Calculated properties

AuAgTe₂ (#12) by r²SCAN -> formation energy -0.10 eV per atom
GaCuRh₂ (#225) by TM -> formation energy -0.42 eV per atom
PbCsSb (#186) by LDA -> formation energy -0.38 eV per atom
ordered In₀.₂₅Al₀.₇₅P₀.₅As₀.₅ (#35) by PBEsol -> formation energy -0.42 eV per atom
WTa₂N₃ (#190) by PET-OMat-S (machine-learned potential) -> formation energy -0.83 eV per atom
Al₆Ge₅ (#167) by r2SCAN+rVV10 -> formation energy 0.04 eV per atom
Tl2ZrCl4Br2 (C2/m) by WC (remark: doubtful: it includes the strain energy of another functional's geometry) -> formation energy -1.44 eV per atom
CdPd₆Hf (#123) by PET-OMat-S (machine-learned potential) -> formation energy -0.61 eV per atom
NiIr₂La₂ (#71) by vdW-DF-cx (remark: doubtful: it includes the strain energy of another functional's geometry) -> formation energy -0.51 eV per atom
Ti₂LaKO₆ (#12) by HSE06 -> formation energy -3.14 eV per atom
SnRhMnTi (#216) by SCAN -> formation energy -0.53 eV per atom
W₂VN₃ (#8) by AM05 (remark: doubtful: it includes the strain energy of another functional's geometry) -> formation energy -0.82 eV per atom
MgSO₄ (#82) by PBEsol -> formation energy -2.00 eV per atom; vs expt.: MgSO4 (orthorhombic): formation enthalpy -1284.9 kJ/mol, or -2.2195 eV/atom (298 K)
LuYBa₂O₅ (#1) by r²SCAN -> formation energy -3.37 eV per atom
BaPdAs2 (Cmcm) by HSE06 -> formation energy -0.94 eV per atom
AlGaInSb₃ (#20) by r²SCAN -> formation energy -0.24 eV per atom
SnGaO₂ (#166) by SOGGA -> formation energy -1.49 eV per atom
Cu₇Pd (#225) by HSE06 -> formation energy -0.08 eV per atom
Pt₂ScMgSr (#119) by BLYP -> formation energy -1.15 eV per atom
RuNi₃Zn₂Ca₄ (#8) by LDA (remark: doubtful: it includes the strain energy of another functional's geometry) -> formation energy -0.19 eV per atom
Al3As2Sb (Imm2) by PBEsol -> formation energy -0.31 eV per atom
AlRu (#38) by HSE06 -> formation energy -0.15 eV per atom; vs expt.: AlRu (Pm-3m): formation enthalpy -0.64 eV/atom
ordered Mg₀.₇₅Zn₀.₂₅Te (#8) by BEEF-vdW -> formation energy -0.78 eV per atom
ordered Hg₀.₅Zn₀.₅Te (#8) by r²SCAN -> formation energy -0.37 eV per atom